When the (100) facet of tetragonal barium iridium rhodium boride (BaIrRhB2) (I-4m2, No. 119) (film 3.9 angstroms in thickness) is calculated with r2SCAN+SOC (remark: doubtful), the DOS near EF (about ±0.2 eV) is 0.537 states/eV per atom.
We ran r2SCAN+D3(BJ) on the (11-20) facet of trigonal rubidium lithium rhodium hydride (Rb2LiRhH6) (P-3m1, No. 164) (film 5.9 angstroms in thickness) and found that its ionisation energy is 4.23 eV.
When Fe_Mn in tetragonal manganese gallium germanide (MnGaGe) (P4/nmm, No. 129) (1 in every 8 substituted) is calculated with MACE-MPA-0 (machine-learned potential), the substitutional energy is 0.13 eV.
When the (10-10) surface of Y2SnC (P63/mmc) (9.3 Å film) is calculated with WC, the E_vac − EF is 2.26 eV.
When hexagonal Ca2YGa6 intermetallic (P6/mmm, No. 191) is calculated with HSE, the computed bandgap energy is 0.00 eV.
We ran HSE on In_Sb in hexagonal calcium antimonide (Ca5Sb3) (P6_3/mcm, No. 193) (1 in every 12 substituted) and found that its DOS near EF (about ±0.4 eV) is 0.203 states/eV per atom.
When V_Si⁰ in tetragonal zirconium palladium silicide (ZrPd2Si2) (I4/mmm, No. 139) (25-atom cell, μi = μi(pure element)) is calculated with PET-MAD-S 1.6 (machine-learned potential), the E_f is 1.79 eV.
We ran GGA-PBEsol on Mn_Al in CsCl-type AlCo (6.25% Mn-doped) and found that its DOS near EF (about ±0.4 eV) is 0.501 states/eV per atom, its spin polarisation near the Fermi level is 18.14 %, its M_tot per cell is 4.891 Bohr magnetons and its max. atomic spin moment ms is 3.029 Bohr magnetons.
When monoclinic Sc4FeBi intermetallic (C2/c, No. 15) is calculated with SevenNet-0 (machine-learned potential), the cell volume per atom is 22.6 A^3/atom.
When the (010) surface of GdRu2B2 (Fddd) (8.9 Å film) is calculated with optPBE-vdW (remark: doubtful: it includes the strain energy of another functional's geometry), the surface formation energy is 2.03 J m⁻².
We ran HSE on F_O in cubic strontium magnesium oxide (Sr3MgO) (Pm-3m, No. 221) (1 in every 8 substituted) and found that its DOS near EF (about ±0.4 eV) is 0.523 states/eV per atom.
When Mn2Hf3S8 (C2/m) is calculated with HSE, the magnetic moment is 0.77 μ_B/atom.
We ran HSEsol on the (110) facet of cubic francium scandium indium chloride (Fr2ScInCl6) (Fm-3m, No. 225) (film 11.6 angstroms in thickness) and found that its computed lowest direct band-gap energy E_dir is 3.470 eV.
When a (010) film of Nb5Ni (about 13 Å thick ({110} on the underlying cubic axes), with Ti for the outermost Nb) is calculated with HSE, the DOS near EF (about ±0.2 eV) is 1.069 states/eV per atom.
We ran HSE on Br_S (site 1 of 5) in a sheet of Mo2TiS5Se (1 in every 15 substituted) and found that its computed largest Eg near the Fermi energy is 0.712 eV and its computed E_gap (HOMO-LUMO) is 0.000 eV.
We ran GGA-PBEsol on rhombohedral ZrTaCo3Ni intermetallic (R3m, No. 160) (remark: doubtful: the average over energy may be far from the value at the Fermi level itself, and can even change the other way) and found that its DOS near EF (about ±0.4 eV) is 1.294 states/eV per atom.